Computed values

Calculations on hexafluoroacetylacetone (enol) adsorbed on bare Ru(0001) (0.99 intact molecules per nm²) with r2SCAN+rVV10 yield a shortest adsorbate–surface O–Ru distance of 2.05 Å, a shortest adsorbate–surface C–Ru distance of 2.11 Å, a largest change in carbon-oxygen bond length on adsorption of 0.155 Å, a largest change in carbon-carbon bond length on adsorption of 0.078 Å and a largest change in carbon-fluorine bond length on adsorption of 0.034 Å.